{"formula": "wurtzite Al0.67Sc0.33N with Y on 16.7% of the cation sites", "case": "(0001) film at -3% biaxial strain, one quasi-random Al24Sc16Y8N48 cell", "xc": "LDA", "remark": "not checked against measurements", "longitudinal sound speed along c at open circuit [km/s]": 7.83}
{"formula": "wurtzite AlN with Sc on 16.7% of the cation sites", "case": "(0001) film at +3% biaxial strain, one quasi-random Al40Sc8N48 cell", "xc": "r²SCAN+rVV10", "remark": "not checked against measurements", "longitudinal sound speed along c at open circuit [km/s]": 9.28}
{"formula": "ZnO:Se (wurtzite, 4.17% of anion sites substituted)", "case": "stress-free, Zn48O46Se2 cell", "xc": "LDA", "remark": "not checked against measurements", "longitudinal sound speed along c at open circuit [km/s]": 6.48}
{"formula": "wz-ZnO:Li,Sc with 25% Li and 25% Sc as percentages of all cation sites", "case": "stress-free, one quasi-random Zn24Li12Sc12O48 cell", "xc": "HSE06", "remark": "not checked against measurements", "longitudinal sound speed along c at open circuit [km/s]": 5.89}
{"formula": "Y-substituted wurtzite Al0.75Sc0.25N (8.33% cation-site substitution)", "case": "(0001) film at -1% biaxial strain, one quasi-random Al32Sc12Y4N48 cell", "xc": "r2SCAN", "remark": "not checked against measurements", "longitudinal sound speed along c at open circuit [km/s]": 8.84}
{"formula": "wz-AlN:Zn,Zr with 8.33% Zn and 8.33% Zr as percentages of all cation sites", "case": "(0001) film at -3% biaxial strain, one quasi-random Al40Zn4Zr4N48 cell", "xc": "r2SCAN", "remark": "not checked against measurements", "longitudinal sound speed along c at open circuit [km/s]": 10.26}
{"formula": "Si-substituted wurtzite GaN (cation-site fraction 12.5%) with compensating cation vacancies (cation-site fraction 4.17%)", "case": "stress-free, one quasi-random Ga40Si6N48 cell", "xc": "HSE06", "remark": "not checked against measurements", "longitudinal sound speed along c at open circuit [km/s]": 8.26}
{"formula": "wz-AlN:Mg,Sn with 16.7% Mg and 16.7% Sn as percentages of all cation sites", "case": "stress-free, one quasi-random Al32Mg8Sn8N48 cell", "xc": "r²SCAN+rVV10", "longitudinal sound speed along c at open circuit [km/s]": 9.10}
{"formula": "wurtzite AlN with Li on 16.7% of the cation sites and V on 16.7% of the cation sites", "case": "stress-free, one quasi-random Al32Li8V8N48 cell", "xc": "HSE06", "remark": "only r2SCAN+rVV10 found the lowest electronic state", "longitudinal sound speed along c at open circuit [km/s]": 8.07}
{"formula": "wurtzite Al0.67Sc0.33N with Zn on 4.17% of the cation sites and O on 4.17% of the anion sites", "case": "stress-free, one quasi-random Al30Sc16Zn2N46O2 cell", "xc": "PBEsol", "longitudinal sound speed along c at open circuit [km/s]": 8.22}
{"formula": "wz-AlN:Zn,Hf with 8.33% Zn and 8.33% Hf as percentages of all cation sites", "case": "(0001) film at -2% biaxial strain, one quasi-random Al40Zn4Hf4N48 cell", "xc": "LDA", "remark": "not checked against measurements", "longitudinal sound speed along c at open circuit [km/s]": 9.26}
{"formula": "wurtzite-phase GaN", "case": "(0001) film at +3% biaxial strain", "xc": "r²SCAN+rVV10", "remark": "not checked against measurements", "longitudinal sound speed along c at open circuit [km/s]": 7.78}